Computed values

When AgAlS2 (P3m1) (-3% biaxial strain in the (0001) plane) is calculated with DFT (PBEsol), the energy relative to the unstrained structure is 16.80 meV/atom and the average in-plane stress (σxx + σyy)/2 (tensile > 0) is -5.215 GPa.
When tantalum pentoxide (C2/m) (+2% biaxial strain in the (100) plane, other dimensions held) is calculated with r2SCAN+D3(BJ)-ATM+SOC, the energy relative to the unstrained structure is 9.216 meV/atom and the average in-plane stress (σxx + σyy)/2 (tensile > 0) is 4.228 GPa.
We ran MACE-MPA-0+D3(BJ) (machine-learned potential) on In₂AlGaP₃As (Cm) (-1% biaxial strain in the (010) plane) and found that its energy relative to the unstrained structure is 2.218 meV/atom and its average in-plane stress (σxx + σyy)/2 (tensile > 0) is -1.519 GPa.
We ran DFT (PBEsol) on Si₃Ge₇ (R3m) (+2% biaxial strain in the (0001) plane, other dimensions held) and found that its energy relative to the unstrained structure is 10.14 meV/atom and its average in-plane stress (σxx + σyy)/2 (tensile > 0) is 3.537 GPa.
When CdHgS₂ (I4̄2d) (+1.5% biaxial strain in the (100) plane, other dimensions held) is calculated with DFT (PBEsol), the energy relative to the unstrained structure is 4.338 meV/atom and the average in-plane stress (σxx + σyy)/2 (tensile > 0) is 1.793 GPa.
We ran SevenNet-l3i5 (machine-learned potential) on Ge₂STe (Cm) (+1.5% biaxial strain in the (100) plane, other dimensions held) (remark: doubtful: it relaxed to a cell whose proportions differ from the given one's by over 8%) and found that its energy relative to the unstrained structure is 2.839 meV/atom and its average in-plane stress (σxx + σyy)/2 (tensile > 0) is 1.192 GPa.
When hexagonal tungsten disilicide (-0.5% uniaxial strain along [1-100]) is calculated with DFT (PBEsol), the energy relative to the unstrained structure is 0.423 meV/atom and the uniaxial tensile stress (negative in compression) is -2.051 GPa.
When ZrAuAl (F-43m) (+1% biaxial strain in the (001) plane) is calculated with PET-OMat-S (machine-learned potential), the energy relative to the unstrained structure is 2.136 meV/atom and the average in-plane stress (σxx + σyy)/2 (tensile > 0) is 1.620 GPa.